Computed values

HISS predicts that oxygen vacancy near the a-Al2O3/a-SiO2 interface (4.4 Å into the amorphous Al2O3 from interface 1, at a site bonded to 3 Al) (remark: one site in one model; includes a wider rearrangement of the stack; the same calculation in HSE06 missed its lab check) has a U_eff = E(q+1) + E(q−1) − 2E(q) at q = 0 of 2.02 eV.

r2SCAN+rVV10 gives the reaction Zr-O + HCl → Zr-Cl + H-O of one molecule with one Zr-O bond in a-ZrO2 (at one 2.05 Å bond picked as typical, with the attacked Zr bonded to 7 O, and the leaving O to 3 Zr at angles of 98° and 140° to the bond, in the product) (remark: a learned potential made the glass; other bonds change too; the molecule falls apart with no barrier; the attacked bond doesn't fully break) an attacked-Zr Bader charge of 2.64 e, a Bader effective charge of the departing O atom of -1.37 e, a net atomic charge of the molecule's Cl from Bader analysis of -0.72 e and a net Bader charge on the transferring H of 0.62 e.

PBE0-D3(BJ)//ωB97X-D3(BJ) predicts that gaseous Hf(EtCp)⁻ (triplet, anion of: (ethylcyclopentadienyl)hafnium) (remark: a ground state's spin is unsure) has a triplet-to-singlet electronic energy change of 0.27 eV.

PBE0-D3(BJ) gives the gas-phase reaction SeH(OiPr) → SeH(OH) + propene an absolute wavenumber of the transition state's imaginary normal mode of 1458 cm-1, a C-H distance of the breaking bond at the TS of 1.333 Å, an O-C distance of the breaking bond at the TS of 2.038 Å and a forming O-H bond length in the transition state of 1.288 Å.

r2SCAN+rVV10 gives one CH4 molecule in phosphosilicate glass with one P to eight Si (modelled as Si32P4O74) (at one cell's bottleneck, in a ring of 9 Si, 1 P and 10 O atoms, centred 2.12 Å from the nearest atom of the undisturbed glass, closest contact H to O 2.07 Å) (remark: not checked against measurements; the glass is a bond-switching model) a permeation barrier (highest point on the lowest-barrier path through the glass, relative to the free gas) of 1.27 eV, an energy barrier for diffusion along the easiest path through the glass (highest point minus lowest-energy site) of 1.64 eV and a ZPE correction to the activation energy of permeation of 0.14 eV.

HSE06-D3(BJ)//r2SCAN+rVV10 predicts that the etch step (*O)2SiF2 + HF(g) → (*O)SiF3 + *OH (HF breaking the Si-O back bond) on amorphous SiO2 with 4.1 OH per nm² (at a site where one Si atom starts bonded to F at 1.58, F at 1.58, O at 1.59, O at 1.61 Å, 1.45 nm² cell) (remark: not checked against measurements; one patch of a glass that a learned potential made; one site of one small amorphous model; the surface is metastable, as it has a lower form) has an E_ads of the reactant prior to reaction (more negative = stronger binding) of -0.25 eV, an energy of the product relative to the separated reactants of -0.27 eV and a minimum ΔE_rxn over the sites sampled (separated reactants → product) of -0.51 eV.

transition-state theory on ωB97M-V//r2SCAN+rVV10 predicts that the reaction N-H* + GeCl4 → N-GeCl3* + HCl on amorphous Si3N4 with 4.3 NH2 and 4.3 NH per nm² (1.16 nm² cell, gas at 10 Pa) (remark: r2SCAN+rVV10 missed its lab check on sticking probabilities; includes a surface proton's move; its edge-sharing tetrahedra may be unusually reactive; one patch of a glass that a learned potential made; the slab has a lower form) has an activation energy for reaction out of the adsorbed state from the Arrhenius equation at 250 °C of 0.80 eV and a log10(k/s⁻¹) from the adsorbed state at 250 °C of 4.4.

r2SCAN+rVV10 on rev-vdW-DF2 geometries gives an ordered monolayer of the phosphonic acid C12H27O3P (R-PO(OH)2 → RPO3* + H2, R = dodecyl) on pristine (110) facet of Ta (4.35 molecules per nm², 1 per cell) (remark: not checked against measurements) a per-molecule reaction energy ΔEr (from the uncoated surface and gaseous reactant, ΔEr < 0 favorable) of -5.04 eV and a substrate work function before coating of 5.01 eV.

HSE06 predicts that wz-GaN with a cation-site Nd concentration of 16.7% (stress-free, one quasi-random Ga40Nd8N48 cell, single domain) (remark: not checked against measurements) has a piezoelectric coefficient e33 of 1.04 C/m2, a piezoelectric coefficient e31 of -0.53 C/m2, a piezoelectric coefficient e15 of -0.37 C/m2 and an e31,f piezoelectric coefficient of a substrate-clamped film of -0.91 C/m2.

ωB97M-V//ωB97X-D3(BJ) predicts that gaseous WI3⁻ (anion of: tungsten triiodide) has a 2S+1 (ground state) of 5.

r2SCAN predicts that a Zn atom (bonded to 5 O; 3.44 Å from the defect) at interstitial H (charge -1; as a hydroxyl; nearest metals Zn at 2.1 Å, In at 2.5 Å, In at 2.5 Å, In at 2.6 Å and In at 3.2 Å) in amorphous indium-zinc oxide (5:1 In:Zn) (remark: such values missed their lab check; a learned potential made the glass; it may ionize in a larger cell; metals trap two of the electrons, and in HSE06 such forms are almost never as stable as charge +1) has a nuclear quadrupole coupling constant C_Q of ⁶⁷Zn of -19.3 MHz and a ηQ of 0.59.

PBEsol predicts that the band of the rock of CH3 bonded to C (mixed with the rock of CH3 bonded to N; rock of CH2 bonded to C and N; the highest in wavenumber of 4 such; one mode per cell) at the reacting site after the step Hf(NEtMe)4 → Hf(NEtMe)3* + NEtMe* on clean (100) face of silicon with p(2×2)-ordered buckled dimers (1.2 nm² cell) (remark: not checked against measurements; the product may have lower forms) has an IR intensity per cell with the field normal to the surface of 3.5 km/mol.

PBEsol ΔSCF on r2SCAN+rVV10 geometries gives a C atom (bonded to 3 H and Al, and to Rh of the surface; one of 2 alike) of intact adsorbed AlHMe2 on pristine rhodium (111) substrate (coverage 1.01 per nm²) (remark: its lab check passed, but had no case like this; at best metastable, as a reacted form is lower) a C 1s core-electron binding energy (CEBE) from EF on a scale anchored to one measured line of 283.69 eV.

optB88-vdW//PBE0-D3(BJ) predicts that the gas-phase reaction MoO2Cl → MoO2 + Cl has an enthalpy change for the reaction at 298 K of 447.7 kJ mol⁻¹.

RPBE ΔSCF on r2SCAN+rVV10 geometries predicts that an F atom (bonded to Si of the surface; one of 3 alike) of reacted NF3 (split into N (on Ni and Si) and 3 × F (on Si)) on bare (010) surface of NiSi (space group Pnma, b < a and b < c) (coverage 0.89 per nm²) (remark: its lab check passed, but had no case like this; the thin slab distorts; the surface is metastable, as it has a lower form; other products may be lower) has a F 1s core-electron binding energy (CEBE) from EF on a scale anchored to one measured line of 684.95 eV.

r2SCAN with spin–orbit coupling + Boltzmann transport with a constant mean free path predicts that antiperovskite La3InN (Pm-3m) (r2SCAN structure) (remark: not checked against measurements; without dispersion, so weakly bound layers or chains may lie too far apart) has a transverse orbital magnetoresistance Δρ/ρ at Bλ = 100 T nm (averaged over three axes) of 1.2 %, a transverse orbital magnetoresistance Δρ/ρ at Bλ = 1000 T nm (averaged over three axes) of 22 %, a longitudinal orbital MR ratio [ρ(B) − ρ(0)]/ρ(0) at Bℓ = 100 T nm, three-axis mean of 0.34 % and a longitudinal orbital MR ratio [ρ(B) − ρ(0)]/ρ(0) at Bℓ = 1000 T nm, three-axis mean of 3.3 %.

r2SCAN + transition-state theory with r2SCAN vibrations predicts that Sc vacancy in ScSi (Cmcm) (remark: this method missed its lab check on diffusion in compounds) has a log₁₀ of the defect's own diffusivity parallel to c (cm²/s, not multiplied by defect concentration) at 300 °C of -21.1.

scalar-relativistic r2SCAN gives an isolated pair of neutral V and La atoms (lowest electronic state found, spin-unrestricted) (remark: spin-contaminated, so the true ground state's may differ) a net number of unpaired spins at a separation of 2.2 Å of 2.

PBEsol on r2SCAN geometries gives Re on Cu's site at the top of the slip by 1/6[11-2] on (111) in Cu (Fm-3m) (remark: not checked against measurements) a segregation energy at the site closest to the fault plane (negative = bound) of 0.029 eV and an E_seg at the most stable site near the fault, negative for binding of -0.010 eV.

HSE06 on r2SCAN+rVV10 geometries predicts that monoclinic (P21/c) ZrO2 with Al on 6.25% of the cation sites and compensating vacancies on 1.56% of the O sites (clamped to the polar phase's (001) plane at +3% biaxial strain, in its own lowest orientation, one quasi-random Zr30Al2O63 cell) (remark: not checked against measurements) has a computed bandgap energy (counting any defect levels) of 5.26 eV.

HSE06 on r2SCAN geometries predicts that an O atom (neighbours Ga at 1.86 Å (which has 4 O), Zn at 2.09 Å (3 O), In at 2.12 Å (6 O), Zn at 2.13 Å (4 O); 3.5 Å from the defect) at an O vacancy (charge 0; the missing O was bonded to 3 In and 1 Zn; nearest metals In at 1.8 Å, Zn at 1.8 Å, In at 2.2 Å, In at 2.9 Å and Zn at 3.7 Å) in amorphous 1:1:2 indium-gallium-zinc oxide (remark: such values missed their lab check; a learned potential made the glass; the sign means little, as η is near 1) has a C_Q (e²qQ/h) of ¹⁷O of -2.19 MHz and a ηQ of 0.79.

LC-ωPBE-D3(BJ)/SMD//B3LYP-D4 gives the acid-hydrolytic rupture of the Si–N linkage of Si(NH2)F2-NHSiH3 (a molecular model of silicon nitride) by H3O⁺ in aqueous media (3 further explicit waters, etchant at 1 mol/L, associative path) (remark: this method missed its lab check; in ωB97M-V/SMD it lies below a neighboring minimum, so is no barrier from that side) a free energy of the hydrogen-transfer transition state TS2 with respect to the isolated reactants at 25 °C of -13.5 kJ mol⁻¹.

HSE06 gives Nb(C) in β-SiC (charge +1, Nb relaxed off the site) (remark: from a small supercell, whose images affect the defect strongly) a Nb self-force constant along the softest principal axis of 16.7 eV/Å², an on-site force constant of Nb along the intermediate principal axis of 34.2 eV/Å² and a Nb self-force constant along the stiffest principal axis of 34.2 eV/Å².

PBE0-D3(BJ)//ωB97X-D3(BJ) predicts that the reactant complex of the gas-phase reaction Al(CH3)3 + SiH(NH2)3 → AlH(CH3)2 + Si(CH3)(NH2)3 (singlet; second reactant: a molecular model of a hydride on nitride; surface modeled: silicon nitride) (remark: not checked against measurements) has a ΔH_298 with respect to the isolated reactants of -98.2 kJ mol⁻¹.

B2GP-PLYP-D3(BJ)//ωB97X-D3(BJ) predicts that the gas-phase dissociative ionization e⁻ + ZrO(OH) → ZrO + OH⁺ + 2 e⁻ (remark: not checked against measurements; a ground state's spin is unsure) has a thermodynamic energy threshold E_thr at 0 K of 18.10 eV.

rev-vdW-DF2 gives Ru(OH)* + H* → Ru* + H2O* on Ru(10-15) (remark: the saddle is only one stage's, and another may be higher; DFT didn't follow the whole path) a length of the breaking Ru-O bond in the transition state of 2.06 Å, an O-H bond length in the transition state (forming bond) of 1.37 Å, an imaginary frequency of the transition state (magnitude, rigid slab) of 1247 cm-1, a q_Bader(ads) at the TS of -0.09 e and a ZPE difference between transition state and initial state of -0.07 eV.

transition-state theory on HSE06-D3(BJ)//r2SCAN+rVV10 gives the reaction [C5H7O2]* + Ru(tmm)(CO)3 → [C5H7O2]Ru(tmm)(CO)2* + CO (Ru(tmm)(CO)3 = tricarbonyl(trimethylenemethane)ruthenium) at a full inhibitor layer of acetylacetone (enol) (bound by Hacac + OH* → C5H7O2* + H2O; 3.3 per nm²), less one molecule per cell, on amorphous HfO2 with 6.7×10¹⁴ OH/cm² (1.19 nm² cell, gas at 10 Pa) (remark: not checked against measurements; one patch of a glass that a learned potential made; with estimated vibrations) an Arrhenius desorption energy E_des of the gaseous product, T = 250 °C of 0.13 eV and a base-10 logarithm of the product desorption rate constant in s⁻¹ at 250 °C of 12.6.

a mean-field microkinetic model on rev-vdW-DF2 (worse than guessing on published processes) predicts that the Ir(EtCp)(CO)2/purge/O2/purge/NH3/purge cycle for thermal Ir ALD on Ir(111) (doses: 10 Pa for 2 s then 100 Pa for 10 s then 100 Pa for 10 s, with 5 s purges) (remark: this model missed its lab check; the precursor already loosens a ligand as it lands; the model has no sink for the precursor's carbon, so any that stays limits growth; rests on which adsorbates are assumed to crowd each other; the precursor may go on decomposing, so the real window may end far lower; the film may be impure; near this end, may be a numerical spike; near this end, the outcome rests on a by-product's vapour pressure, which is very unsure) has a lowest deposition temperature within the ALD window, scanned from 50 to 400 °C of 325 °C.

r2SCAN predicts that an O atom (bonded to 1 In and 2 Ga at 1.84 to 2.18 Å) in low-density a-InGaZnO4 model with ρ = 5.53 g·cm⁻³ (defect-free, quenched sample 2) (remark: such values missed their lab check; a learned potential made the glass) has a C_Q (e²qQ/h) of ¹⁷O of 4.79 MHz and a ηQ of 0.25.

r2SCAN+rVV10 predicts that a 4-layer stack of InSe in AbbA BccB CaaC AccA stacking (sites lettered from the bottom, anions in capitals) has an in-plane lattice parameter a constrained to the monolayer value of 4.005 Å.

r2SCAN+rVV10//rev-vdW-DF2 gives SiH2F2* dissociation to SiHF2* + H* over the hexagonal MoSi2(10-11) surface with Si termination (remark: not checked against measurements; the surface itself rearranges; a pose with a barely broken bond is lower) a reaction energy relative to isolated adsorbed species, without coadsorbate interactions of -1.00 eV.

ωB97M-V/SMD//B3LYP-D4 with no outer waters predicts that the [VF(H2O)5]²⁺ complex in water (octahedral, triplet) has a highest occupied MO energy of -10.426 eV, a lowest unoccupied molecular orbital (LUMO) energy (state may be diffuse) of -0.727 eV, a continuum solvation energy of -971.6 kJ mol⁻¹ and a μ (center-of-mass origin) of 6.99 D.